Calculated properties

compound; symmetry; case; method; change in total magnetic moment of the cell on adding one F atom [μ_B]
Hf2TiC3; P-3m1; fluorine interstitial (F_{i}); r²SCAN; 0.00
Zr2TaC3; I4/mmm; interstitial F; r²SCAN; 0.00